crystal  space group  system  method  remark  result
SnSi2GeO8  C2  -  r2SCAN  -  volume 15.1 Å³/atom
Ca4NSbBr2  I-4m2  at 4 GPa  revPBE+D3(BJ)  doubtful  hole mass (harmonic mean over directions) 0.825 m_e